Computed values

Crystal & Case & Theory & Remark & Result \\
\hline
the reaction CCHC* → CHC* + C* on Rh(211) precovered with 19.7 O per nm² & 1.07 nm² cell & optB88-vdW//rev-vdW-DF2 & the same calculation in rev-vdW-DF2 missed its lab check on clean surfaces' barriers; the surface itself rearranges; the layer rearranges into a higher form than its reference, and a lower one may exist; an adsorbed state may be short-lived; may include a further rebuilding of the surface & reverse activation energy relative to the separately adsorbed products 1.51 eV \\
the reaction N2H4* → NH2NH* + H* on Ru(10-15) precovered with 5.9 C2H5 per nm² & 1.35 nm² cell & rev-vdW-DF2 & this method missed its lab check on clean surfaces' barriers; the layer rearranges into a lower form than its reference; the layer rearranges into a higher form than its reference, and a lower one may exist; the layer has a lower arrangement that the search missed; the barrier may be too high, as the path starts above the reactants' lowest state; the search may have missed a lower arrangement of the layer & reverse activation energy relative to the separately adsorbed products 1.42 eV \\
the reaction SiCl4* → SiCl3* + Cl* on Si-terminated tetragonal WSi2(112) precovered with 4.8 Cl per nm² & 1.24 nm² cell & optB88-vdW//rev-vdW-DF2 & the same calculation in rev-vdW-DF2 missed its lab check on clean surfaces' barriers; the surface itself rearranges; the layer rearranges into a higher form than its reference, and a lower one may exist; the barrier may be too high, as the path starts above the reactants' lowest state & reverse activation energy relative to the separately adsorbed products 1.88 eV \\
dissociation of TaI₂* into TaI* and I* on the Al-terminated Al₃Ta(110) surface precovered with 17.2 Al atoms/nm² & 1.4 nm² surface supercell & optB88-vdW//rev-vdW-DF2 & the same calculation in rev-vdW-DF2 missed its lab check on clean surfaces' barriers; the surface itself rearranges; an adsorbed state may be short-lived; the products may have a lower form, or attract; the top lies below the separated reactants or products & reverse activation energy relative to the separately adsorbed products -0.05 eV \\
reaction Si3H8* → SiH3SiH2* + SiH3* on Si-terminated PtSi(011) (axes b < a < c) precovered with 6.3 Cl per nm² & 1.58 nm² surface supercell & optB88-vdW//rev-vdW-DF2 & the same calculation in rev-vdW-DF2 missed its lab check on clean surfaces' barriers; the surface itself rearranges & reverse activation energy relative to the separately adsorbed products 1.78 eV \\
reaction HI* → H* + I* on Ni/Si-terminated NiSi(111) precovered with 6.0 I per nm² & 1.16 nm² surface supercell & RPBE//rev-vdW-DF2 & the surface itself rearranges; the layer rearranges into a higher form than its reference, and a lower one may exist & reverse activation energy relative to the separately adsorbed products 0.97 eV \\
surface reaction CH₃CH₂I_ads → CH₂CH₂I_ads + H_ads on Mo(110) with 10.7 × 10¹⁴ cm⁻² of preadsorbed F & 1.12 nm² surface supercell & rev-vdW-DF2 & this method missed its lab check on clean surfaces' barriers; the layer rearranges into a higher form than its reference, and a lower one may exist; an adsorbed state may be short-lived; the layer has a lower arrangement that the search missed; the barrier may be too high, as the path starts above the reactants' lowest state & reverse activation energy relative to the separately adsorbed products 1.04 eV \\
H₂* → 2 H* on O-precovered Ir(211) (9.1 O/nm²) & 1.09 nm² surface supercell & RPBE//rev-vdW-DF2 & the layer rearranges into a lower form than its reference; the layer has a lower arrangement that the search missed; the search may have missed a lower arrangement of the layer; the saddle is mainly another motion than the bond's breaking & reverse activation energy relative to the separately adsorbed products 0.85 eV \\
dissociation of SiH₃Cl* into SiH₂Cl* and H* on the Si-terminated TaSi₂(101̄2) surface precovered with 11.8 Si atoms/nm² & 1.53 nm² surface supercell & RPBE//rev-vdW-DF2 & - & reverse activation energy relative to the separately adsorbed products 1.74 eV; TS energy vs. gas-phase reactant 0.81 eV \\
the reaction Si2H6* → 2 SiH3* on Co/Si-terminated CoSi(100) precovered with 1.3 iPr-amd per nm² & 1.56 nm² cell, iPr-amd: N,N'-diisopropylacetamidinate & RPBE//rev-vdW-DF2 & the barrier may be too high, as the path starts above the reactants' lowest state & reverse activation energy relative to the separately adsorbed products 1.87 eV; TS energy vs. gas-phase reactant 0.42 eV \\
SiH₃Cl* → SiH₃* + Cl* step on Si-terminated NbSi₂(101̄2) at a CH₃O precoverage of 7.8 nm⁻² & 1.53 nm² surface supercell & optB88-vdW//rev-vdW-DF2 & the same calculation in rev-vdW-DF2 missed its lab check on clean surfaces' barriers; the surface itself rearranges; the layer rearranges into a higher form than its reference, and a lower one may exist; the saddle has no imaginary mode on a rigid slab; the barrier may be too low, as DFT didn't follow the whole path & reverse activation energy relative to the separately adsorbed products 1.45 eV \\
the reaction SiHCl3* → SiCl3* + H* on Si-terminated Mo3Si(110) precovered with 8.9 C per nm² & 1.35 nm² cell & optB88-vdW//rev-vdW-DF2 & the same calculation in rev-vdW-DF2 missed its lab check on clean surfaces' barriers; the surface itself rearranges; an adsorbed state may be short-lived; may include a further rebuilding of the surface & reverse activation energy relative to the separately adsorbed products 1.75 eV \\
Si₃H₈* dissociation into SiH₃SiHSiH₃* and H* on Si-terminated CoSi₂(111) with 9.0 preadsorbed Cl atoms per nm² & 1.12 nm² surface supercell & RPBE//rev-vdW-DF2 & the surface itself rearranges; the layer rearranges into a higher form than its reference, and a lower one may exist; may include a further rebuilding of the surface & reverse activation energy relative to the separately adsorbed products 0.83 eV; TS energy vs. gas-phase reactant 3.69 eV \\
splitting of surface-bound HCN into surface-bound CH and N on the Al/Co-terminated (110) face of CoAl already carrying 14.3 adsorbed aluminum atoms per square nanometer & 0.91 nm² surface supercell & rev-vdW-DF2 & this method missed its lab check on clean surfaces' barriers; the surface itself rearranges & reverse activation energy relative to the separately adsorbed products 2.52 eV \\
AlH(CH₃)₂* → Al(CH₃)₂* + H* on Al/Ni-terminated NiAl(110) with 3.7 (Cp) per nm² already adsorbed & 1.64 nm² surface supercell & rev-vdW-DF2 & this method missed its lab check on clean surfaces' barriers; an adsorbed state may be short-lived; the layer rearranges into a higher form than its reference, and a lower one may exist & reverse activation energy relative to the separately adsorbed products 0.21 eV \\
reaction Si2H6* → 2 SiH3* on Si-terminated IrSi(011) (axes b < a < c) precovered with 4.4 PF3 per nm² & 1.57 nm² surface supercell & rev-vdW-DF2 & this method missed its lab check on clean surfaces' barriers; an adsorbed state may be short-lived; only an estimate, as no saddle converged; further bonds break past the saddle & reverse activation energy relative to the separately adsorbed products 2.20 eV \\
bond scission SiHCl₃* → SiHCl₂* + Cl* on Ru/Si-terminated CsCl-structure RuSi(110) bearing 2.1 coadsorbed trimethylenemethane per nm² & 0.97 nm² cell, tmm: trimethylenemethane & rev-vdW-DF2 & this method missed its lab check on clean surfaces' barriers & reverse activation energy relative to the separately adsorbed products 1.85 eV; TS energy vs. gas-phase reactant 0.14 eV \\
the reaction CH2* → CH* + H* on Al/Rh-terminated RhAl(110) precovered with 5.9 Al(CH3) per nm² & 1.01 nm² cell & RPBE//rev-vdW-DF2 & an adsorbed state may be short-lived; the surface itself rearranges; only an estimate, as no saddle converged & reverse activation energy relative to the separately adsorbed products 0.90 eV \\
reaction SiH2Cl2* → SiH2Cl* + Cl* on Si-terminated MnP-type RhSi(011) (axes b < a < c) precovered with 4.4 PF3 per nm² & 1.58 nm² surface supercell & RPBE//rev-vdW-DF2 & - & reverse activation energy relative to the separately adsorbed products 1.65 eV; TS energy vs. gas-phase reactant 2.71 eV \\
Si₃H₈* → SiH₃SiHSiH₃* + H* over Si-terminated tetragonal MoSi₂(112) in the presence of 1.8 C₆H₆ per nm² & 1.65 nm² surface supercell & rev-vdW-DF2 & this method missed its lab check on clean surfaces' barriers; an adsorbed state may be short-lived & reverse activation energy relative to the separately adsorbed products 1.41 eV \\